Compound, Case, Functional, Remark, Hf 4f7/2 binding energy shift relative to the substrate peak [eV]
"hydroxylated m-HfO2(-111) surface with terminal OH, bridging OH and H2O coverages of 2.3, 2.3 and 2.3 nm⁻²", "surface Hf atom (bonded to 6 O, and to Cl of the adsorbate; 2.0 Å below the adsorbate-free surface's top heavy atom) beside intact adsorbed HfCl4, surface coverage 0.76 nm⁻²", HSE06 ΔSCF on r2SCAN+rVV10 geometries, "its lab check passed, but had no case like this; a bond of the surface opens; less sure for a transition metal in a compound", 0.38